Relaxed structures from a DFT study of one impact of a neutral 25 eV Ar atom on a rearranged form of bare monoclinic HfO2(001); incident along the normal, on a line that passes 1.65 Å from O 0.1 Å below the top and 1.17 Å from O 1.7 Å below the top

They can include metastable forms, forms that only their symmetry keeps from distorting, and reference structures, such as a clean host or a free molecule. Many lattices were held, and may come from another functional. Learned potentials proposed many of the starting structures, and made any amorphous part.

A slab (64 Hf and 128 O atoms), relaxed in r2SCAN with the first 32 atoms held:
192
Lattice="10.179 10.3684 0 -10.179 10.3684 0 0 0 24" pbc="T T F"
O -1.047 3.686 2
O -6.136 8.871 2
O -1.047 8.871 2
O 4.043 8.87 2
O -6.136 14.055 2
O -1.047 14.055 2
O 4.043 14.055 2
O -1.047 19.239 2
O -3.799 6.219 2.263
O 1.29 6.219 2.263
O -8.889 11.403 2.263
O -3.799 11.403 2.263
O 1.29 11.403 2.263
O 6.38 11.403 2.263
O -3.799 16.587 2.263
O 1.29 16.587 2.263
Hf -2.283 4.949 2.895
Hf 2.806 4.949 2.895
Hf -7.373 10.133 2.895
Hf -2.283 10.133 2.895
Hf 2.806 10.133 2.895
Hf 7.896 10.133 2.895
Hf -2.283 15.318 2.895
Hf 2.806 15.318 2.895
Hf 0.107 2.399 3.099
Hf -4.983 7.583 3.099
Hf 0.107 7.583 3.099
Hf 5.196 7.583 3.099
Hf -4.983 12.768 3.099
Hf 0.107 12.768 3.099
Hf 5.196 12.768 3.099
Hf 0.107 17.952 3.099
O -8.611 8.834 3.646
O -3.522 8.834 3.646
O 1.568 8.834 3.646
O 6.657 8.834 3.646
O -3.531 3.66 3.664
O 1.558 3.66 3.664
O -3.531 14.028 3.664
O 1.558 14.028 3.664
O -1.478 6.505 4
O 3.611 6.505 4
O -6.559 11.685 4.023
O -1.469 11.685 4.023
O 3.62 11.685 4.023
O 8.709 11.685 4.023
O -1.478 16.873 4
O 3.611 16.873 4
O -1.158 3.982 4.597
O -6.234 9.167 4.564
O -1.144 9.167 4.564
O 3.945 9.167 4.564
O -6.247 14.35 4.597
O -1.158 14.35 4.597
O 3.932 14.35 4.597
O -1.144 19.535 4.564
O 0.88 1.6 5.005
O -4.223 6.785 4.996
O 0.867 6.785 4.996
O 5.956 6.785 4.996
O -4.209 11.969 5.005
O 0.88 11.969 5.005
O 5.97 11.969 5.005
O 0.866 17.153 4.996
Hf -7.678 7.97 5.448
Hf -2.589 7.97 5.448
Hf 2.501 7.97 5.448
Hf 7.59 7.97 5.448
Hf -2.613 2.815 5.481
Hf 2.477 2.815 5.482
Hf -2.613 13.183 5.481
Hf 2.477 13.183 5.481
Hf -0.332 5.416 5.846
Hf 4.757 5.416 5.846
Hf -5.429 10.6 5.83
Hf -0.34 10.6 5.83
Hf 4.75 10.6 5.83
Hf 9.839 10.6 5.83
Hf -0.332 15.784 5.846
Hf 4.757 15.784 5.846
O -3.85 4.169 6.32
O 1.24 4.169 6.32
O -8.925 9.366 6.272
O -3.836 9.366 6.272
O 1.254 9.366 6.272
O 6.343 9.366 6.272
O -3.849 14.537 6.32
O 1.24 14.537 6.32
O -1.9 6.465 6.716
O 3.189 6.465 6.716
O -1.9 16.833 6.716
O 3.189 16.833 6.716
O -6.996 11.673 6.776
O -1.906 11.673 6.776
O 3.183 11.673 6.776
O 8.273 11.673 6.776
O -6.537 9.018 7.109
O -1.448 9.018 7.109
O 3.641 9.018 7.109
O 8.731 9.018 7.109
O -1.51 3.827 7.217
O 3.579 3.827 7.217
O -1.51 14.195 7.217
O 3.579 14.195 7.217
O 0.429 0.99 7.717
O -4.601 6.201 7.675
O 0.489 6.201 7.675
O 5.578 6.201 7.675
O -4.661 11.359 7.717
O 0.429 11.359 7.717
O 5.518 11.359 7.717
O 0.489 16.57 7.675
Hf -3.017 4.971 8.122
Hf 2.072 4.971 8.122
Hf -8.077 10.132 8.058
Hf -2.988 10.131 8.058
Hf 2.102 10.132 8.058
Hf 7.191 10.132 8.058
Hf -3.017 15.339 8.122
Hf 2.072 15.339 8.122
Hf -0.818 2.35 8.545
Hf -5.734 7.672 8.486
Hf -0.644 7.672 8.486
Hf 4.445 7.672 8.486
Hf -5.907 12.718 8.545
Hf -0.818 12.718 8.545
Hf 4.272 12.718 8.545
Hf -0.644 18.041 8.486
O 0.651 3.71 8.979
O -4.104 8.78 8.967
O 0.986 8.78 8.967
O 6.075 8.78 8.967
O -4.439 14.078 8.979
O 0.651 14.078 8.979
O 5.74 14.078 8.979
O 0.986 19.148 8.967
O -2.14 6.491 9.323
O 2.949 6.491 9.323
O -2.14 16.859 9.323
O 2.949 16.859 9.323
O -7.568 11.662 9.419
O -2.478 11.662 9.419
O 2.611 11.662 9.419
O 7.701 11.662 9.419
O -6.762 9.144 9.727
O -1.672 9.144 9.727
O 3.417 9.144 9.727
O 8.507 9.144 9.727
O -2.061 3.962 9.894
O 3.028 3.962 9.894
O -2.061 14.331 9.894
O 3.028 14.331 9.894
O -0.103 1.59 10.444
O -4.877 6.875 10.393
O 0.212 6.875 10.393
O 5.302 6.875 10.393
O -5.193 11.958 10.444
O -0.103 11.958 10.444
O 4.986 11.958 10.444
O 0.212 17.243 10.393
Hf -3.131 7.9 10.749
Hf 1.958 7.9 10.749
Hf 7.048 7.9 10.749
Hf 1.958 18.268 10.749
Hf 1.353 2.959 10.848
Hf -3.737 13.327 10.848
Hf 1.353 13.327 10.848
Hf 6.442 13.327 10.848
Hf -1.042 5.447 10.982
Hf 4.047 5.447 10.982
Hf -1.042 15.815 10.982
Hf 4.047 15.815 10.982
Hf -6.837 10.833 11.134
Hf -1.748 10.833 11.134
Hf 3.342 10.833 11.134
Hf 8.431 10.833 11.134
O 0.322 4.282 11.817
O -8.188 9.525 11.843
O -3.099 9.525 11.843
O 1.991 9.525 11.843
O 7.08 9.525 11.843
O -4.768 14.65 11.817
O 0.322 14.65 11.817
O 5.411 14.65 11.817
O -2.244 6.582 11.976
O 2.846 6.582 11.976
O -7.624 12.341 12.049
O -2.534 12.34 12.049
O 2.555 12.341 12.049
O 7.645 12.34 12.049
O -2.244 16.951 11.976
O 2.846 16.951 11.976
